{"compound": "zinc-blende AlP", "space_group": "F-43m", "system": "F on P's site, charge +2, F relaxed off the site", "method": "DFT-r2SCAN", "F displacement from the ideal lattice site [Å]": 0.84}
{"compound": "cubic boron monoarsenide", "system": "F incorporated on the As sublattice (F_As), charge state +1, 1 unpaired electron, off-center F", "method": "DFT-r2SCAN", "F displacement from the ideal lattice site [Å]": 0.67}